MgSn$_2$ (space group R32, rhombohedral), Zn dopant on a Mg site (ZnMg), 1 in every 8 substituted / HSE06 (remark: doubtful) / DOS within ~0.4 eV of E$_F$: 0.373 states/eV per atom
SiTe$_2$ (space group P4$_1$2$_1$2, tetragonal) / GGA-PBEsol / formation energy from the elements: 0.1 eV atom⁻¹
V$_2$CoNi$_2$Si$_4$ (space group P3m1, trigonal), (11-20) slab, d$_{slab}$ = 7.5 Å / BLYP / DOS within ~0.2 eV of E$_F$: 0.683 states/eV per atom / DOS spin polarization near E$_F$: 28.95 % / maximum spin magnetic moment on a single atom: 2.768 μB
HgZn$_4$S$_4$Se (space group Imm2, orthorhombic) / mBEEF (remark: doubtful: it includes the strain energy of another functional's geometry) / formation energy from the elements: -0.7 eV atom⁻¹
CoGe$_2$ (space group C2/m, monoclinic), (100) slab, d$_{slab}$ = 14.4 Å / HSE06 / DOS within ~0.2 eV of E$_F$: 0.324 states/eV per atom
BiSBr (space group P2$_1$/m, monoclinic), neutral interstitial Li atom (Li$_{\mathrm{i}}$), 24 atoms per supercell / LDA / calculated width of the largest electronic gap close to E$_F$: 1.177 eV / calculated electronic gap between occupied and empty levels: 0.000 eV; vs measured: undoped BiSBr (Pnma): optical gap 1.96 eV (optical absorption)
ordered Cd$_{0.75}$Zn$_{0.25}$Te (space group Pmc2$_1$, orthorhombic), (010) slab, d$_{slab}$ = 15.6 Å / GGA-PBEsol / E$_{surf}$: 0.3 J/m^2
Nb$_2$Mo$_3$Si$_{10}$ (space group Fmmm, orthorhombic) / r²SCAN / formation energy from the elements: -0.4 eV atom⁻¹
Ce3AlC (space group R-3m) / GGA-PBEsol / DOS within ~0.4 eV of E$_F$: 2.833 states/eV per atom / DOS spin polarization near E$_F$: 24.99 % / maximum spin magnetic moment on a single atom: 0.314 μB
Li$_2$RaSiS$_4$ (space group I-42m, tetragonal), neutral missing Ra atom (VRa), 32 atoms per supercell / r²SCAN / net spin magnetisation per cell: 1.926 μB / maximum spin magnetic moment on a single atom: 0.129 μB
RuPdGa$_2$ (space group P4/mmm, tetragonal), (110) slab, d$_{slab}$ = 4.3 Å / LDA / work function φ: 4.9 eV
BaAg$_2$BSe$_4$ (space group I-42m, tetragonal) / r²SCAN / unit-cell edge length a: 6.873 Å / length of lattice vector c: 7.984 Å